According to r2SCAN, interstitial titanium (Tiᵢ) in wurtzite gallium mononitride (most stable configuration on the diffusion path) (remark: the supercell may bias an open shell's anisotropy; not checked against measurements) has a minimum principal component of the elastic dipole tensor, charge state +3, Fermi level at the valence band maximum (positive for expansion) of 14.0 eV, an intermediate principal value of the elastic dipole tensor (positive = expansive) for charge state +3, Fermi level at the VBM of 24.6 eV and a maximum principal elastic dipole, charge +3, E_F − E_VBM = 0 (positive for expansion) of 24.9 eV.
According to r2SCAN, F on O's site next to interstitial F in monoclinic HfO2 in P21/c (in its lowest form at each charge) (remark: the supercell may bias an open shell's anisotropy; not checked against measurements) has a minimum principal component of the elastic dipole tensor, charge state -1, Fermi level at the valence band maximum (positive for expansion) of 1.2 eV, an intermediate principal value of the elastic dipole tensor (positive = expansive) for charge state -1, Fermi level at the VBM of 3.9 eV and a maximum principal elastic dipole, charge -1, E_F − E_VBM = 0 (positive for expansion) of 7.8 eV.